Simulation summary

| formula | symmetry | case | functional | remark | result |
|---|---|---|---|---|---|
| unmodified iridium (111) | - | ordered monolayer of the phosphonic acid C6H7O3P (R-PO(OH)2 → RPO3H* + ½ H2, R = phenyl) | BEEF-vdW on rev-vdW-DF2 geometries | this kind of calculation missed its lab check | packing density with the lowest energy per molecule (out of 3.93, 4.49 and 5.24) 3.93 molecules/nm² |
| benzotriazole adsorbed on bare monoclinic HfO2(-111) | - | coverage 0.76 per nm², reacted: split into C6H4N3 (on Hf) and H (on O), 1 N-H bond opened | HSE06-D3//r²SCAN+rVV10 | other products may be lower | reactive adsorption energy from the gas (negative if exothermic) -2.65 eV |
| Si migration in bulk Ru | - | - | DFT-PBEsol | the same calculation in r2SCAN missed its lab check | activation energy including any defect formation 4.62 eV |
| β-Si3N4(0001) slab covered with 6.0 F/nm² and 6.0 NH/nm² | - | etch step (*N)2(*NH)SiF + HF(g) + NH3(g) → (*N)(*NH)SiF2 + *NH + NH3(g) (HF breaking the Si-N back bond (to *N), with NH3 as the proton's relay), cell area 1.50 nm² | HSE06-D3(BJ)//r²SCAN+rVV10 with a CCSD(T) cluster correction | r2SCAN+rVV10 missed its lab check on barriers | activation barrier (from the adsorbed state) 1.28 eV; transition-state energy (relative to the separated reactants) 0.29 eV |
| AlTi2N | P6_3/mmc, No. 194 | substitutional sodium impurity at the titanium site | PBEsol on r²SCAN geometries | not checked against measurements | solution energy (against bulk Na and bulk Ti) 3.60 eV |
| *MoOCl4 → *MoOCl3 + *Cl on Mo(321) predosed with silicon to 5.4 atoms nm⁻² | - | supercell area of 1.11 nm² | rev-vdW-DF2 | this method missed its lab check on clean surfaces' barriers; further bonds break past the saddle | energy of the transition state relative to the gas-phase reactant -4.27 eV; energy of the transition state less that on the clean surface, both relative to the gas 2.52 eV |
| BN (boron nitride) | F-43m, No. 216 | N recoil, PKA coordinated by 4 B, 184-atom supercell, 0 K, recoil direction [-0.2 -1 -0.57], 29° from the direction to a bonded neighbor, impact parameter 0.8 Å with the B atom 1.4 Å ahead, single trajectory, PKA energy 35.7 eV | RPBE on r²SCAN geometries | not checked against measurements | energy stored in the relaxed damage 14.35 eV |
| reaction Al(Me-amd)Cl* → Al(Me-amd)* + Cl* on Al-terminated Ni2Al3(10-11) | - | Me-amd: N,N'-dimethylacetamidinate | rev-vdW-DF2 | this method missed its lab check | activation barrier from the adsorbed reactant 0.77 eV |
| clean InP(110) slab | - | S atom (in F3S, which has no bond to the surface; bonded to 3 F) of reacted SF6 (split into F3S (with no bond to the surface), 2 × F (on In) and F (on P)), surface coverage 0.68 nm⁻² | r²SCAN ΔSCF on r²SCAN+rVV10 geometries | not checked against measurements; other products may be lower; less sure, as electrons probably drifted into a level that the hole pulls down; a charge-transfer final state, so the main line may lie higher | core-level S 2p3/2 binding-energy shift (relative to S bonded to 6 F in gaseous SF6) -5.52 eV; final-state (screening) part of the S 2p3/2 shift (relative to S bonded to 6 F in gaseous SF6) -2.73 eV |
| gas-phase ion-pair formation e⁻ + ScCl2(NEt2) → ScCl(NEt2)⁺ + Cl⁻ + e⁻ | - | - | B2GP-PLYP-D3(BJ)//ωB97X-D3(BJ) | not checked against measurements | thermochemical threshold energy at 0 K 7.54 eV |
| Sn-substituted GaP (F-43m, Ga-site dopant fraction 6.25%, dopant concentration 1.5×10²¹ cm⁻³) | - | neutral dopants in a periodic supercell, undoped r2SCAN lattice parameters, without SOC | HSE06 on r²SCAN geometries | this method missed its lab check; the sampled k-points may miss some valleys | optical effective mass (undoped host with as many electrons in jellium) 0.405 m_e; unscreened plasma energy (undoped host with as many electrons in jellium) 2.29 eV |
| wurtzite AlN | P63mc | O on N's site next to Zn on Al's site, charge +1, spin 1/2, about Cs symmetry, nucleus: Al with 4 N at 1.87 to 1.91 Å, 1.91 Å from the atom with the most spin, mean of 2 alike | r²SCAN on HSE06 geometries | the isotropic part lacks core polarization | isotropic ²⁷Al hyperfine coupling a -18.3 MHz; axial ²⁷Al hyperfine coupling b (A∥ = a + 2b) 0.52 MHz |